First-principles data

Hf7AlN2 (Fm-3m) by BLYP → DOS within ~0.2 eV of EF 0.884 states/eV per atom
ordered Ta8Al0.5Ga0.5 (C2/m), pressure: 5 GPa by GGA-PBEsol → DOS within ~0.4 eV of EF 0.924 states/eV per atom
HfZr2TiS8 (C222) by WC → ΔEf -1.49 eV atom⁻¹
NbVS2Se2 (P-3m1) by rVV10 → Voigt-Reuss-Hill Poisson ratio ν_VRH 0.238
Mn2Ir5Rh5 (Pmmm), sheared by +4.5% between the [010] and [100] axes by vdW-DF-C09 → DOS within ~0.4 eV of EF 1.050 states/eV per atom, DOS spin polarization near EF 22.12 %, maximum local spin moment 2.667 Bohr magnetons
ordered InGaS0.5Te2.5 (Cm), +4.5% biaxial (100) strain at constant perpendicular cell length by HSE06 → calculated energy gap 0.71 eV
CoTi2S4 (C2/m), pressure: 6 GPa by MS-PBEl → DOS within ~0.2 eV of EF 0.545 states/eV per atom
InGa2Al3As6 (P3m1), uniaxially strained by +1.6% along [11-20] by r²SCAN → orientationally averaged effective hole mass (harmonic average) 0.259 m_e, energy relative to the unstrained structure 1.994 meV atom⁻¹, uniaxial stress σ (positive in tension) 1.713 GPa
WMo2O8 (C2/m) by r²SCAN → DOS within ~0.4 eV of EF 0.268 states/eV per atom
RbPdF6 (R-3m) by SCAN → DOS within ~0.2 eV of EF 1.240 states/eV per atom
Pb3CdSSe3 (Imm2), uniaxially strained by +1% along [100] by M06-SX → calculated energy gap 1.52 eV
RbSc5Te4Se4 (Cm), (001) in-plane biaxial strain of +2.4% by CHGNet 0.3.0+D3(BJ) (machine-learned potential) → energy relative to the unstrained structure 3.278 meV atom⁻¹, mean biaxial stress (tension positive) 0.770 GPa
AsAt3 (R-3) by GGA-PBEsol (remark: doubtful: it includes the strain energy of another functional's geometry) → ΔEf -0.29 eV atom⁻¹
ordered Ba1.5Ca0.5SnO4 (P-3m1) by r²SCAN → ΔEf -2.53 eV atom⁻¹
YRu4Pb6 (I-42m) by GGA-PBEsol → cell volume per atom 22.3 Å3/atom
Sn8Si7C (R3m) by MACE-MPA-0 (machine-learned potential) → ΔEf 0.29 eV atom⁻¹